* ZrNbCAs (11-20) surface [P-3m1], slab thickness = 8.4 Å: r²SCAN calculated VBM–CBM gap 0.00 eV
* CrRh [P4/mmm], (110) surface, 5.5 Å film: GGA-PBEsol (remark: doubtful) calculated VBM–CBM gap 0.00 eV
* Y4Ga2O (100) surface [I4/mmm], slab thickness = 11.2 Å: BEEF-vdW calculated VBM–CBM gap 0.00 eV
* MnGe2 [I4/mcm], (100) surface, 11.7 Å film: HSE calculated VBM–CBM gap 0.00 eV
* Ag2O3 [Fdd2]: HSE calculated VBM–CBM gap 1.74 eV
* MgYPt4Al2 (11-20) surface [R-3m], slab thickness = 4.3 Å: GGA-PBEsol calculated VBM–CBM gap 0.00 eV
* RbNdO2 [R-3m]: PBEsol+SOC calculated VBM–CBM gap 0.00 eV
* CaPtAl [P4/nmm]: HSE calculated VBM–CBM gap 0.00 eV
* CdHgMg4S4Se2 [Pm]: r²SCAN calculated VBM–CBM gap 1.51 eV
* HfNb2Sb [Cmcm]: HSE calculated VBM–CBM gap 0.00 eV
* SrCaHgAs2 (100) surface [Cmc21], slab thickness = 8.7 Å: HSE calculated VBM–CBM gap 1.01 eV
* Ba2MgH6 [P-3m1]: LDA calculated VBM–CBM gap 2.57 eV
* AlBSb2 [I-42d]: HSEsol calculated VBM–CBM gap 0.60 eV
* Sr2AgZn (110) surface [P4/mmm], slab thickness = 5.4 Å: GGA-PBEsol calculated VBM–CBM gap 0.00 eV
* CdHg2Zn2Se5 [Imm2], (010) surface, 8.3 Å film: HISS calculated VBM–CBM gap 2.00 eV
* D03 Ta3W (110) surface, slab thickness = 6.9 Å: HSE12 calculated VBM–CBM gap 0.00 eV
* La2CuSn6 [Amm2]: HSE calculated VBM–CBM gap 0.00 eV
* Ga3NP2 [Imm2]: HSE calculated VBM–CBM gap 1.10 eV
* MgPd2As (001) surface [Pnma], slab thickness = 5.6 Å: HSEsol calculated VBM–CBM gap 0.00 eV
* BaGa (11-20) surface [P63/mmc], slab thickness = 14.0 Å: HSEsol calculated VBM–CBM gap 0.00 eV
* Cu2Rh2Al7 [C2/m]: GGA-PBEsol calculated VBM–CBM gap 0.00 eV
* Ti3Ir (110) surface [Fm-3m], slab thickness = 8.8 Å: rMS-RPBEl calculated VBM–CBM gap 0.00 eV [experimental value: bulk Ti3Ir (A15, Pm-3n): band gap 0 eV (a metal, no gap)]
* Y4CoPd (001) surface [C2/c], slab thickness = 7.6 Å: LDA calculated VBM–CBM gap 0.00 eV
* Mo2CoNi (100) surface [I4/mmm], slab thickness = 7.4 Å: GGA-PBEsol calculated VBM–CBM gap 0.00 eV